| Compound | Symmetry | Case | Method | Remark | Result |
|---|---|---|---|---|---|
| zinc-blende Si0.5Ge0.5 | - | Nb_Si center, an ordered alloy, charge -1, spin 1, about Td symmetry, nucleus: Ge with 3 Si at 2.38 Å and 1 Nb at 2.53 Å, 2.53 Å from the atom with the most spin, mean of 4 alike | r2SCAN on HSE06 geometries | - | net spin on the atom (in its Voronoi cell) 0.029 electrons |
| GaN(0001) with 0.75 ML Cl (three per four top-layer Ga atoms) | - | one impact of a neutral 35 eV Ar atom, impinging along the normal, 0.1 Å off the middle of the widest gap between top atoms, lateral distances 0.89 Å to Ga sitting 0.1 Å below the top and 0.96 Å to N sitting 0.7 Å below the top, 0 K slab, depths referenced to the host's top atom (positive below, negative above) | r2SCAN molecular dynamics | one trajectory, not a mean | gain in potential energy (at 512.9 fs) 12.35 eV |
| SiO2 on Si(001) under 1.5% biaxial compression | - | added O atom (bonded to 2 Si at 1.62 Å with an angle of 155°; 8.1 Å into the Si from the interface) at interstitial O (charge 0; 8.1 Å into the Si from the interface) in a stack | PBEsol ΔSCF on HSE06 geometries | atoms' shifts narrowly missed their lab check; one small model of the interface; includes this model's interface dipole | core-level O 1s binding-energy shift (relative to the mean line inside the amorphous SiO2 without the defect) -1.88 eV; initial-state part of the O 1s shift (relative to the mean line inside the amorphous SiO2 without the defect) -0.20 eV; final-state (screening) part of the O 1s shift (relative to the mean line inside the amorphous SiO2 without the defect) -1.68 eV |
| breakdown of SiCl3CH3 already adsorbed on cobalt (0001) into CH3* and SiCl3* | - | - | optB88-vdW//rev-vdW-DF2 | the same calculation in rev-vdW-DF2 missed its lab check; the path may rise further; only an estimate, as no saddle converged; further bonds break past the saddle | activation barrier from the adsorbed reactant 1.23 eV; energy of the transition state relative to the gas-phase reactant 0.65 eV |
| m-HfO2 | - | (S_O–Ca_Hf) defect complex, lowest formation energy configuration for each q | DD-r2SCAN | not checked against measurements | transition level above valence band (0/-2) 3.10 eV; pressure coefficient of the transition level's height above the valence band (0/-2) -21 meV/GPa; pressure coefficient of the transition level's depth below the conduction band (0/-2) 29 meV/GPa |
| p(2×2) asymmetric-dimer reconstruction of clean Ge(100) | - | Al atom (in CH3Al; bonded to C, and to 3 Ge of the surface) of the adsorbed product of the step AlMe2* → AlMe* + Me* (earlier: AlMe3 monomer dissociates at its bond to Me), at a coverage of 0.78/nm² | r2SCAN+rVV10 | the product may have lower forms | bond length Al-C 1.95 Å; shortest bond length Al-Ge (to the surface) 2.48 Å; longest bond length Al-Ge (to the surface) 2.80 Å; height above the adsorbate-free surface's top heavy atom 0.9 Å |
| reaction ZrF4* + AlI3* → AlFI3* + ZrF3* on Al-terminated D023-ZrAl3(110) | - | - | optB88-vdW//rev-vdW-DF2 | the same calculation in rev-vdW-DF2 missed its lab check; close to its periodic image, so may depend on the cell's size; further bonds break past the saddle; the top lies below the separated reactants or products | activation barrier from the separately adsorbed reactants 1.30 eV |
| Br-transfer step from adsorbed SiBrCH3 to the W(110) surface, SiBrCH3* → SiCH3* + Br* | - | - | harmonic transition-state theory on RPBE//rev-vdW-DF2 | no saddle, as the path falls straight to the products | log10 of the forward rate constant in s⁻¹ (200 °C) 12.6; log10 of the forward rate constant in s⁻¹ (300 °C) 12.7; log10 of the forward rate constant in s⁻¹ (400 °C) 12.8; log10 of the backward rate constant in s⁻¹ (300 °C, per site at unit coverages) -24.1 |
| a-Ga2O3 | - | random atom, free of defects | HSE06 ΔSCF on r2SCAN geometries | not checked against measurements; a learned potential made the glass | core-level O 1s binding-energy shift (relative to its element's mean in the defect-free film, mean over 64 sites) -0.05 eV; core-level O 1s binding-energy shift (relative to its element's mean in the defect-free film, lowest of 64 sites) -1.11 eV; core-level O 1s binding-energy shift (relative to its element's mean in the defect-free film, highest of 64 sites) 0.96 eV; scatter (1σ) of the core-level O 1s binding-energy shift (over 64 sites) 0.50 eV; core-level O 1s binding-energy shift (relative to its element's mean in the defect-free film, mean over the 3 sites where it's bonded to 2 Ga) -0.77 eV; core-level O 1s binding-energy shift (relative to its element's mean in the defect-free film, mean over the 56 sites where it's bonded to 3 Ga) -0.01 eV |
| wurtzite CdSe | - | Rh_Cd center | HSE06 | - | emission width at 300 K (electron capture at charge +1) 0.30 eV |
| tetragonal HfO4Si | I41/amd | vanadium at the hafnium position, spin magnetic moments of 0 and 1 μB in charge states +1 and 0, respectively | r2SCAN | such values missed their lab check | relaxation energy (charge +1, from the geometry of charge 0) 0.72 eV; Huang Rhys factor (charge +1, from the geometry of charge 0) 15; effective phonon energy (charge +1, along the +1/0 configuration coordinate) 37 meV; relaxation energy (charge 0, from the geometry of charge +1) 0.78 eV; Huang Rhys factor (charge 0, from the geometry of charge +1) 15; effective phonon energy (charge 0, along the +1/0 configuration coordinate) 40 meV |
| gaseous MoO(acac)2 | - | name: bis(acetylacetonato)oxomolybdenum | G0W0@ωB97X-D3(BJ)//ωB97X-D3(BJ) | not checked against measurements | binding energy of occupied level 25 (counted from the highest, with levels of like energy grouped) 17.3 eV; binding energy of occupied level 26 (counted from the highest, with levels of like energy grouped) 18.1 eV; binding energy of occupied level 27 (counted from the highest, with levels of like energy grouped) 19.4 eV; binding energy of occupied level 28 (counted from the highest, with levels of like energy grouped) 22.7 eV; binding energy of occupied level 29 (counted from the highest, with levels of like energy grouped) 24.0 eV; binding energy of occupied level 30 (counted from the highest, with levels of like energy grouped) 24.8 eV |
| H interstitial in amorphous In-W-O (In:W = 14:1) | - | electron chemical potential at the CBM, ½H2 as the reservoir | HSE06 (relaxed in HSE06) | a learned potential made the glass; not checked against measurements; single trapped electrons weren't searched, and may be lower in hybrids | standard deviation over samples of the formation energy at the most stable site (charge +1) 0.18 eV; standard deviation over samples of the formation energy at the most stable site (charge -1, counting only the hydride at -1) 0.17 eV |
| hexagonal Re | P63/mmc | freestanding [10-10]-oriented nanowire, 0.48 nm in diameter,, 6 atoms in one repeat length | RPBE on rescaled r2SCAN geometries | not checked against measurements | excess energy over the bulk crystal (0 K) 2.372 eV/atom; excess energy per nominal surface area (0 K) 3.08 J/m² |
| rutile O2Ti | - | vanadium at the titanium position, charge -1, spin 1, about D2h symmetry, nucleus: Ti with 6 O at 1.92 to 2.02 Å, 3.54 Å from the atom with the most spin, mean of 4 alike | HSE06 | hardly checked against measurements for such a metal | principal ⁴⁷Ti hyperfine value (smallest in size) -0.43 MHz; principal ⁴⁷Ti hyperfine value (middle in size) -0.60 MHz; principal ⁴⁷Ti hyperfine value (largest in size) -1.08 MHz; core-polarization part of the isotropic ⁴⁷Ti hyperfine coupling 0.37 MHz |
| gas-phase ligand exchange Cu(iPr-amd) + SiH(CH3)3 → CuH + Si(CH3)3(N(C(CH3)(NCH(CH3)2))(CH(CH3)2)) | - | iPr-amd: N,N'-diisopropylacetamidinate | PW6B95-D3(BJ)//ωB97X-D3(BJ) | not checked against measurements; the saddle lies below the separated products | activation enthalpy at 298 K (from separated reactants, singlet path) 5.5 kJ/mol |
| Si at the coherent Cu(111)–2 ML h-BN interface | - | minimum-energy site, areal solute density 1/0.66 nm⁻², commensurate 1:1 surface cells, θ = 0°, ε(BN) = 0.7%, 0.7% | r2SCAN+rVV10 | an idealized interface, with no sites tried inside the BN | shortest Si-Cu distance from the solute 2.49 Å; shortest Si-N distance from the solute 3.25 Å; Bader charge of the Si solute 0.02 e; Hirshfeld magnetic moment of the Si solute 0.00 μB; Voronoi volume of the Si solute 13.7 Å³ |
| the aqueous cleavage of the Si-O bond of Si(OH)2F-OH by H2PO4⁻ | - | 3 further explicit waters, etchant at 1 mol/L, associative path | r2SCAN-D4/SMD//B3LYP-D4 | this method missed its lab check | Gibbs energy barrier at 25 °C (largest rise from the reactants or any minimum reached first) 32.6 kJ/mol; log10 of the Eyring rate per bond in s⁻¹ (25 °C, 1 mol/L of etchant) 7.1 |
| aqueous H2SO5 oxidation of SiF3-CH2SiH3 at its Si-C bond (cluster model of SiC or SiCO) | - | 3 extra explicit H2O, preassociated etchant at 1 mol/L, multistep oxidation | B3LYP-D4/C-PCM | this method missed its lab check; B3LYP-D4 and ωB97M-V disagree, so the saddle may be misplaced | Gibbs energy rise at 25 °C (between the two points that set ωB97M-V's barrier) 116.9 kJ/mol |
| densified vitreous SiO2 | - | reaction Si-O + HCl → Si-Cl + H-O of one molecule with one Si-O bond, attack on the Si of an SiO4 unit at one 1.64 Å bond chosen for a low saddle point, leaving O shared by 2 Si with a bridging angle of 133° | r2SCAN+rVV10 | not checked against measurements; the glass is a bond-switching model | energy of the molecule beside the bond before it reacts (relative to the free gas and the empty glass) 0.00 eV |
| uncovered (0001) face of ruthenium | - | C atom (bonded to 3 H and N; one of 4 alike) of intact adsorbed Zr(NEtMe)4, at a coverage of 0.63/nm² | r2SCAN on r2SCAN+rVV10 geometries | - | Bader charge of C (ground state) 0.27 e; Bader charge of C (with the core hole, counting its charge) -0.80 e; adsorbate's gain of Bader electrons with the core hole (which overstates the charge transfer) 0.57; range of the initial-state C 1s shifts over the like atoms (highest less lowest) 0.32 eV |
| 4H-SiC | P63mc | Mo on Si's site, 4H polytype, charge -1, spin 3/2, on the quasi-cubic site of Si, about Cs symmetry, nucleus: Mo with 4 C at 2.05 to 2.09 Å, part of the defect and with the most spin | DD-PBE0 on HSE06 geometries | - | net spin on the atom (in its Voronoi cell) 1.872 electrons |
| decomposition of surface-bound MoI4 to surface-bound MoI3 and I on Mo(110) with 10.7 coadsorbed Si atoms per nm² | - | 1.12 nm² surface supercell | optB88-vdW//rev-vdW-DF2 | the same calculation in rev-vdW-DF2 missed its lab check on clean surfaces' barriers; an adsorbed state may be short-lived | activation barrier from the adsorbed reactant 0.04 eV |
| Be:HfO2 in the antipolar Pbca phase, 3.12 cation% Be, with compensating V_O on 1.56% of O sites | - | polar-phase (001) in-plane lattice, ε∥ = -2%, this phase in its lowest-energy epitaxial orientation, single quasirandom Hf31BeO63 supercell | LDA | not checked against measurements | calculated band gap (counting any defect levels) 3.7 eV |